Computed values

The (001) surface plane of B20 FeSi (6.6 Å thin film) was studied in r2SCAN (remark: doubtful), where its surface energy equals 2.70 J/m2.

Experiment gives SiO2 (phase not stated) a mean surface energy of 0.3 J/m². The (110) surface of SiO2 in I-4 (18.8 Å film) was studied in r2SCAN (remark: doubtful: it includes the strain energy of another functional's geometry), where its surface energy equals 1.79 J/m2.

Within PBE, the (11-20) surface of Si2CGe in P3m1 (8.7 Å film) is found to have a surface energy of 0.23 J/m2.

The (100) surface plane of Ni3Fe in I4/mmm (7.1 Å thin film) was studied in LDA, where its surface energy equals 3.32 J/m2.

The (100) surface of Fe4Co in C2/m (10.5 Å film) was studied in r2SCAN (remark: doubtful: it includes the strain energy of another functional's geometry), where its surface energy equals 3.44 J/m2.

Within PBE, the (11-20) surface plane of AgAl in R-3m (7.4 Å thin film) is found to have a surface energy of 0.80 J/m2.

The (11-20) surface plane of Ru2Ni in P-3m1 (3.9 Å thin film) was studied in AM05, where its surface energy equals 3.14 J/m2.

Within r2SCAN, the (11-20) surface of rhombohedral Al4C3 in R-3m (5.0 Å film) is found to have a surface energy of 2.15 J/m2.

The (100) surface plane of Mg2SnO4 in Pbam (10.4 Å thin film) was studied in SevenNet-0 (machine-learned potential), where its surface energy equals 1.35 J/m2.

Within PW91, the (110) surface plane of ThSi2-type BaGe2 in I4_1/amd (5.0 Å thin film) (remark: doubtful: it includes the strain energy of another functional's geometry) is found to have a surface energy of 0.42 J/m2.

Within r2SCAN, the (100) surface of Mo2Re in Fmmm (7.8 Å film) (remark: doubtful: it includes the strain energy of another functional's geometry) is found to have a surface energy of 3.42 J/m2.

Within MACE-MPA-0 (machine-learned potential), the (10-10) surface plane of TiVC2 in R-3m (4.3 Å thin film) is found to have a surface energy of 3.62 J/m2.

Within PBE, the (110) surface of Fe2CoNi in Pmmm (4.1 Å film) is found to have a surface energy of 2.02 J/m2.

Within PET-MAD-S 1.6 (machine-learned potential), the (001) surface plane of Li4NF in I4_1/a (9.8 Å thin film) is found to have a surface energy of 0.75 J/m2.

Within PBEsol, the (100) surface of FeCoB2 in Pmn21 (7.5 Å film) is found to have a surface energy of 3.42 J/m2.

The (11-20) surface plane of GaAlAsBi in R3m (6.5 Å thin film) was studied in LDA (remark: doubtful: it includes the strain energy of another functional's geometry), where its surface energy equals 0.59 J/m2.

Within PBE, the (010) surface plane of CoAgCu in P2_1/m (4.0 Å thin film) is found to have a surface energy of 1.29 J/m2.

The (100) surface plane of NbWMoSi6 in Fmm2 (9.1 Å thin film) was studied in PW91 (remark: doubtful: it includes the strain energy of another functional's geometry), where its surface energy equals 2.15 J/m2.

The (110) surface plane of L10 NiCu (7.1 Å thin film) was studied in BLYP, where its surface energy equals 1.58 J/m2.

The (001) surface plane of MgZr2O5 in Cmcm (15.6 Å thin film) was studied in PBEsol, where its surface energy equals 1.63 J/m2.

The (11-20) surface plane of HfMg in P-6m2 (9.1 Å thin film) was studied in PET-OMat-S (machine-learned potential), where its surface energy equals 1.19 J/m2.

The (010) surface of RhCo in Amm2 (3.7 Å film) was studied in r2SCAN (remark: doubtful: it includes the strain energy of another functional's geometry), where its surface energy equals 2.25 J/m2.

The (100) surface plane of Mg2Ti3O8 in C2/m (14.6 Å thin film) was studied in PBEsol (remark: doubtful: it includes the strain energy of another functional's geometry), where its surface energy equals 0.75 J/m2.

The (110) surface plane of B2 MgAu in Pm-3m (11.5 Å thin film) was studied in LDA (remark: doubtful: it includes the strain energy of another functional's geometry), where its surface energy equals 1.05 J/m2.